Simulation summary

compound, symmetry, system, method, remark, result
Nb5Mo, "Cmmm, orthorhombic", uniaxial strain ε = -1.2% along [010], DFT-PBEsol, -, lowest Γ-point phonon frequency excluding acoustic modes (imaginary reported as negative) 123.3 cm^-1
HfRuNiSi2, "I-4m2, tetragonal", -, DFT-HSE06, -, formation energy -0.84 eV per atom
Cd3SbCl3, Pm, -, DFT-r2SCAN, -, formation energy -0.86 eV per atom
Sb3GaN2As2, "Cmm2, orthorhombic", -, rev-vdW-DF2, -, density of states within about 0.2 eV of the Fermi energy 0.270 states/eV per atom
Al3BP4, P63mc, -, SCAN, doubtful: it includes the strain energy of another functional's geometry, mixing energy relative to BP and AlP in the P63mc structure 140.3 meV/atom
Pt3In2S2, "R-3m, rhombohedral", -, PET-OMAD-S (machine-learned potential), without LO-TO splitting, highest optical phonon frequency at Γ 375 cm^-1
Sc2HgIn, "Fm-3m, cubic", -, DFT-HSE06, -, density of states within about 0.2 eV of the Fermi energy 0.604 states/eV per atom; mean Fermi velocity ⟨v_F⟩ 4.286 10⁵ m/s
Hg2ZnSe2Te, "I-4m2, tetragonal", -, PET-OMat-S (machine-learned potential), -, lowest Γ-point phonon frequency excluding acoustic modes (imaginary reported as negative) 18.21 cm^-1
D019 titanium trialuminide, -, -, rSCAN, -, volume per atom 15.6 Å³/atom
NaAgAlF6, "C2, monoclinic", -, SOGGA, -, formation energy -2.48 eV per atom
Mg2CdZnTe4, "R3m, rhombohedral", -, PBEsol+D3(BJ), -, volume per atom 31.0 Å³/atom
Mg2AgInSe4, Cm, -, DFT-HSE06, -, theoretical smallest valence-to-conduction band gap at the same k-point 1.140 eV
Cs2ScInTe4, "C2, monoclinic", -, DFT-PBEsol, -, lowest Γ-point phonon frequency excluding acoustic modes (imaginary reported as negative) 24.99 cm^-1; ε_∞ (isotropic average) 5.486; direction-averaged n(0) 2.342
InGa2Te2Se, "Cm, monoclinic", +1.5% (001) biaxial strain, rVV10, -, lowest Γ-point phonon frequency excluding acoustic modes (imaginary reported as negative) 32.48 cm^-1
Ag2Zn2TeO6, "C2/m, monoclinic", 16 GPa, DFT-PBEsol, -, volume per atom 11.3 Å³/atom
K4CuP2S8, "P-1, triclinic", -, MACE-MPA-0+D3(BJ) (machine-learned potential), -, lowest Γ-point phonon frequency excluding acoustic modes (imaginary reported as negative) 40.54 cm^-1